triclinic Fe5Ti3O12 (P1, #1); r²SCAN+U; bulk-to-shear modulus ratio: 2.53; vl: 7.68 km/s; transverse sound velocity: 3.91 km/s; mean sound velocity vm: 4.38 km/s; Debye temperature (ΘD): 596 K; κ_min: 1.8 W/(m·K)
rhombohedral InIrSe3 (R-3, #148); r²SCAN+rVV10; electron mass m* in the basal (ab) plane: 0.16 mₑ; effective electron mass in the c direction: 0.17 mₑ